Computed values

We ran DFT (PBEsol) on the band of the symmetric Mo-O stretch of O bonded to Mo and Ru (one mode per cell) at the reacting site after the step MoO2Cl2 → MoO2Cl* + Cl* on adsorbate-free Ru(0001) (1.0 nm² cell) (remark: such values missed their lab check in r2SCAN+rVV10; the product may have lower forms) and found that its harmonic wavenumber is 774 cm-1. When the ligand transfer F* + AlCl3 → Cl* + AlFCl2, which hands Cl to a top Al atom (originally bonded to 5 F) on α-AlF3(01-12) (CN = 5 site) (1.92 nm² cell) is calculated with ωB97M-V//r²SCAN+rVV10 (remark: not checked against measurements), the adsorption energy before reaction (negative if bound) is -2.79 eV. We ran HSE06//r²SCAN+rVV10 on the reaction O(surface) + 2 HF(g) → 2 F(surface) + H2O(g) on fluorinated wurtzite ZnO(0001), with 5.6 bridging F per nm², after replacing 3.7 O per nm² by 2 F each (1.08 nm² cell) (remark: not checked against measurements; the polar slab has an unscreened field) and found that its mean reaction energy (from zero up to this coverage) is -1.54 eV and its mean reaction energy (from 2.8 per nm² up to this coverage) is -1.41 eV. When ZrO2, antipolar o-phase (Pbca), Si on 3.12% of cation sites, 3.12% of O sites vacant and uncompensated (stress-free, one quasi-random Zr31SiO62 cell) is calculated with r²SCAN+rVV10, the effective coordination number of Si is 2.0, the mean bond length of Si is 1.756 Å, the effective coordination number of Zr is 6.7, the mean bond length of Zr is 2.146 Å, the effective coordination number of O is 3.3 and the mean bond length of O is 2.133 Å.